Simulation summary

ZrSnTe [P4/nmm]
functional: r2SCAN
calculated band gap: 0.0 eV

TiRu₂CN₂ [Cm]
functional: HSE06
remark: doubtful: it relaxed to a cell whose proportions differ from the given one's by over 8%
calculated band gap: 0.2 eV

AuCu₂Ag [Pmmm]
functional: HSE06
calculated band gap: 0.0 eV

sodium yttrium oxide [P6₃/mmc]
functional: r2SCAN
calculated band gap: 4.6 eV